Computed values

O in place of one Si atom 2.5 Å below the Ni/Si-terminated NiSi(111) surface, axes b < a < c, O relaxes off the site by rev-vdW-DF2 (remark: a whole plane shifted sideways, so it may depend on the slab's size; metastable, as the impurity lies over 1 eV lower away from the site) => Δz of O from the topmost clean-surface atoms (positive outward) -2.14 Å, off-center displacement of O 1.14 Å, distance from the oxygen atom to its nearest silicon neighbor 1.82 Å, distance from the oxygen atom to its nearest nickel neighbor 1.99 Å, net Bader charge of O -1.46 e, maximum host-atom displacement 0.56 Å
monoclinic InGaZnO4 (P2/m), Zn-Zn pair (Zn_Ga–Zn_Ga), Ga and Zn ordered in rows, charge +1, spin 3/2, about Cs symmetry, nucleus: O with 3 Zn at 2.00 to 2.01 Å, with the most spin by r2SCAN on HSE06 geometries => ¹⁷O quadrupolar coupling constant CQ -9.66 MHz, integrated spin magnetization in the atom's Voronoi volume 0.697 electrons
clean Si0.75Ge0.25(001)-2×1, band of the antisymmetric Si-H stretch of SiH3 bonded to Si (one mode per cell) at the reacting site after the step SiH4(g) → SiH3* + H* (at the two atoms of one dimer (bare Si and bare Si)), 2.4 nm² cell by r2SCAN+rVV10 (remark: the product may have lower forms) => harmonic vibrational frequency 2216 1/cm, anharmonic wavenumber ν̃_anh (Morse approximation) 2140 1/cm, harmonic frequency with H replaced by D 1602 1/cm
alpha-Al2O3, O-Ga pair (O_i–Ga_Al), charge 0, atom: O with 1 O at 1.46 Å and 2 Al at 1.84 to 1.91 Å, part of the defect by HSE06 ΔSCF on r2SCAN geometries (remark: such values missed their lab check) => O 1s core-level shift relative to the perfect crystal 1.55 eV
individual Ir atom on free-standing graphene with a pore-6 defect (six atoms of one ring removed), its 6 edge atoms each decorated with a single F, at the transition state for passing through by r2SCAN+rVV10 (remark: the highest hop lies on one face, not in the crossing) => energy required to deform the sheet 2.69 eV
wz-GaN:Ca,Zr with 8.33% Ca and 8.33% Zr as percentages of all cation sites, (0001) film at +2% biaxial strain, one quasi-random Ga40Ca4Zr4N48 cell by r2SCAN+rVV10 => ECN(N) 3.8, average first-shell bond length of N 1.987 Å
Heusler Ru2NbAl, (110) top surface, current in that plane and perpendicular to [1-10], single crystal with fully diffuse surfaces by r2SCAN + a Boltzmann size-effect model (remark: not checked against measurements; its bulk resistivity comes from a calculation that missed its lab check; it has a gap in HSE06, so may be no metal) => ρ_film (5 nm, 295 K) 165 μΩ-cm, ρ_film (10 nm, 295 K) 113 μΩ-cm, ρ_film (20 nm, 295 K) 83.7 μΩ-cm
Ni on S's site in free-standing monolayer 2H-WS2 by HSE06 hybrid DFT (remark: such values missed their lab check) => charge-state transition level (+/0) referenced to the VBM 0.39 eV, charge-state transition level (+/0) under the CBM 1.97 eV, charge-state transition energy E(+1/0) on the absolute vacuum scale -5.72 eV, charge-state transition level (0/−) referenced to the VBM 2.08 eV, charge-state transition level (0/−) under the CBM 0.28 eV, charge-state transition energy E(0/-1) on the absolute vacuum scale -4.04 eV
half-Heusler MgAuSn by RPBE + Boltzmann transport with electron-phonon scattering (remark: the same calculation in r2SCAN missed its lab check on Hall coefficients for a constant mean free path) => initial slope dρ_H/dB of the ordinary Hall resistivity at 295 K (negative if electron-like) 2.98 ×10⁻¹⁰ m³/C, lattice-scattering-limited Hall mobility at 295 K 32 cm²/(V s)
single Cr atom on suspended single-layer GaSe with one V_Se in the top face, where it lands from below by r2SCAN+rVV10 (remark: this method missed its lab check) => vertical displacement from the sheet midplane, upward positive -3.83 Å
reactant complex of the gas-phase reaction Al(CH3CH(CH3)O)(CH3)2 + Si(NH2)(OSiH3)3 → Al(NHSi(OSiH3)3)(CH3CH(CH3)O)(CH3) + CH4, singlet; second reactant: a molecular model of an amino group on oxide; surface modeled: silicon oxynitride by r2SCAN-D4//ωB97X-D3(BJ) (remark: not checked against measurements) => enthalpy relative to the separated reactants at 298 K -110.3 kJ mol⁻¹
surface step TiF4* + SiI3* → TiF3* + SiFI3* on the silicon-terminated (111) face of C54 TiSi2 by harmonic transition-state theory on r2SCAN+rVV10//rev-vdW-DF2 (remark: the same calculation in rev-vdW-DF2 missed its lab check on barriers; DFT didn't follow the whole path; further bonds break past the saddle) => log10(kf/s⁻¹) at 200 °C, per site at unit coverages 3.0, log10(kf/s⁻¹) at 300 °C, per site at unit coverages 4.5, log10(kf/s⁻¹) at 400 °C, per site at unit coverages 5.5, lg(k_rev/s⁻¹) at 300 °C, site-normalised, unit coverages 8.8
Al at the fcc Rh Σ9 (221)[1-10] symmetric tilt GB, most stable site, one solute atom per 0.87 nm² by r2SCAN meta-GGA => closest Al-Rh separation at the solute atom 2.63 Å, Bader partial charge of the Al impurity atom 2.13 e, atomic volume of the Al solute (Voronoi) 13.7 Å3
MgCp2 adsorbed on bare MgO(100), coverage 0.71 per nm², intact by r2SCAN+rVV10 => E_def,surf 0.04 eV, adsorbate distortion energy 0.00 eV, adsorbate-slab interaction energy, excluding deformation energies -0.62 eV, change in nonlocal dispersion energy on adsorption -0.32 eV
amorphous InGaO_x (In/Ga = 1/5), O atom (bonded to 1 In and 3 Ga at 1.86 to 2.28 Å), defect-free, quenched sample 2 by HSE06 on r2SCAN geometries (remark: such values missed their lab check; a learned potential made the glass) => ¹⁷O quadrupolar coupling constant C_Q -3.26 MHz
wurtzite GaN, Li at the Ga position (Li_Ga), net spin 3 μB at charge +1 and 2 μB at charge 0 by HSE06 hybrid DFT (remark: the same atoms are lower as another defect; the spin is unsure; from an extrapolated curve; such values missed their lab check) => E_rel (q = +1, from the q = 0 geometry) 0.46 eV, SHR in charge state +1, from the geometry of charge state 0 11